Computed values

According to DFT-r2SCAN, an In atom (with a share of the trapped electrons; neighbours O at 2.15, 2.16, 2.19 and 2.20 Å; nearest metal Ga at 2.92 Å; 4.7 Å from the defect) at an O vacancy holding one H (charge -1; as H on metal; the missing O was bonded to 2 Ga and 1 Zn; nearest metals Ga at 1.9 Å, Zn at 2.5 Å, Ga at 2.9 Å, Ga at 3.1 Å and In at 3.6 Å) in am-InGaZnO4 (remark: a learned potential made the glass; metals trap two of the electrons, and in HSE06 such forms are almost never as stable as charge +1; includes a lasting rearrangement of the glass) has a defect-induced increase in the s-electron population of the atom's sphere of 0.07.